First-principles data

[DFT (r2SCAN)] Ga2O3 (amorphous), Ga atom (bonded to 4 O; 2.94 Å from the defect) at interstitial H (charge -1; as H on metal; nearest metals Ga at 1.6 Å, Ga at 2.0 Å, Ga at 2.7 Å, Ga at 2.9 Å and Ga at 2.9 Å) (remark: not checked against measurements; a learned potential made the glass; usually not the lowest form at this charge; without the cell's charged background, about 0.2 eV higher per unit of positive charge; with the core hole its sign may differ): Ga 1s binding energy shift in the initial-state approximation, relative to the Ga mean in the pristine film = -0.37 eV, initial-state Ga 1s core-level binding energy shift relative to the same atom in the defect-free structure = -0.23 eV
[DFT (r2SCAN)] amorphous gallium-zinc oxide (5:1 Ga:Zn), Ga atom (bonded to 5 O; to 4 O without the defect; 3.97 Å from the defect) at an O vacancy (charge 0; the missing O was bonded to 3 Ga; nearest metals Ga at 1.6 Å, Ga at 1.7 Å, Ga at 2.3 Å, Ga at 3.2 Å and Ga at 3.3 Å) (remark: not checked against measurements; a learned potential made the glass; includes a lasting rearrangement of the glass; with the core hole its sign may differ): Ga 1s binding energy shift in the initial-state approximation, relative to the Ga mean in the pristine film = 0.16 eV, initial-state Ga 1s core-level binding energy shift relative to the same atom in the defect-free structure = -0.01 eV